[DFT (PBEsol)] α-Sn: average DOS within approximately ±0.2 eV of the Fermi level = 0.069 states/eV per atom, VRH shear modulus G = 22.06 GPa, E_Hill = 56.31 GPa, C11 = 62.41 GPa, C12 = 31.74 GPa, C44 = 28.15 GPa; vs measured: C11 69.1 GPa (α (diamond cubic)), C12 29 GPa (diamond), C44 36.2 GPa (gray tin, 300 K); Sn (tetragonal, I41/amd): shear modulus 18 GPa (298 K); Sn (β, I41/amd): Young's modulus 50 GPa
[WC] HfSnSe₄, isolated sheet: average DOS within approximately ±0.2 eV of the Fermi level = 0.212 states/eV per atom
[r2SCAN+rVV10] MgFeO3 (R-3), +3% biaxial strain in the (0001) plane: average DOS within approximately ±0.2 eV of the Fermi level = 0.989 states/eV per atom, spin polarisation in the vicinity of the Fermi level = -13.71 %, maximum spin magnetic moment on a single atom = 2.531 Bohr magnetons
[DFT (PBEsol)] TaP (P-6m2): average DOS within approximately ±0.2 eV of the Fermi level = 0.145 states/eV per atom, polarization-averaged intraband plasma energy = 2.127 eV, in-plane Drude plasma frequency = 1.904 eV, intraband plasma energy for polarisation parallel to the c axis = 2.514 eV, (ρλ)_avg over directions = 51.07 10⁻¹⁶ Ω m², in-plane ρλ product = 59.59 10⁻¹⁶ Ω m²
[r2SCAN+rVV10] Ge₂Au₂Te₅ (P-3m1, no. 164), lattice parameters set to Ge₂V₂Te₅ values: average DOS within approximately ±0.2 eV of the Fermi level = 0.423 states/eV per atom
[DFT (PBE)] La₂MoSbSe₂ (P-4m2, no. 115), at 3 GPa: average DOS within approximately ±0.2 eV of the Fermi level = 0.770 states/eV per atom
[DFT (PBEsol)] CoCdSb2S2 (Pm), -3% biaxial strain in the (001) plane: average DOS within approximately ±0.2 eV of the Fermi level = 0.274 states/eV per atom
[DFT-LDA] YSbTe₄ (P-6m2, no. 187): average DOS within approximately ±0.2 eV of the Fermi level = 0.601 states/eV per atom
[r2SCAN+rVV10] TiTaNbC₃ (I4mm, no. 107): average DOS within approximately ±0.2 eV of the Fermi level = 0.317 states/eV per atom
[DFT (PBE)] SnPbGe2 (Pmn21), -3% biaxial strain in the (001) plane: average DOS within approximately ±0.2 eV of the Fermi level = 0.122 states/eV per atom, strain energy per atom = 11.65 meV per atom, mean in-plane stress (negative in compression) = -2.064 GPa
[LAK] GaSb (I-4m2, no. 119), at 1.5 GPa: average DOS within approximately ±0.2 eV of the Fermi level = 0.338 states/eV per atom, mean magnitude of the group velocity on the Fermi surface = 13.31 10⁵ m/s
[DFT (PBEsol)] HfZrTiN₃ (P3m1, no. 156), +3% biaxial strain parallel to (0001) (remark: doubtful: the k-mesh, or the interpolation on it, may be too coarse): average DOS within approximately ±0.2 eV of the Fermi level = 0.354 states/eV per atom
[DFT (PBE)] NbW₂ (Fmmm, no. 69), +2.4% (001) biaxial strain, out-of-plane dimension fixed: average DOS within approximately ±0.2 eV of the Fermi level = 0.488 states/eV per atom, mean magnitude of the group velocity on the Fermi surface = 7.201 10⁵ m/s, strain energy per atom = 31.60 meV per atom, mean in-plane stress (negative in compression) = 12.17 GPa
[DFT (r2SCAN)] Ru₃Pt (Pmm2, no. 25), [010] axis strained uniaxially by +0.8%: average DOS within approximately ±0.2 eV of the Fermi level = 1.073 states/eV per atom, mean magnitude of the group velocity on the Fermi surface = 3.917 10⁵ m/s, strain energy per atom = 1.190 meV per atom, uniaxial stress (tension positive) = 3.619 GPa
[RPBE] Sr₂SbH (P4/mmm, no. 123), lattice parameters set to Sr₂SbF values (remark: doubtful): average DOS within approximately ±0.2 eV of the Fermi level = 0.019 states/eV per atom
[DFT-LDA] Sn₃Ge₆Si (R3m, no. 160), +0.5% biaxial strain parallel to (0001): average DOS within approximately ±0.2 eV of the Fermi level = 0.041 states/eV per atom, strain energy per atom = 0.559 meV per atom, mean in-plane stress (negative in compression) = 0.686 GPa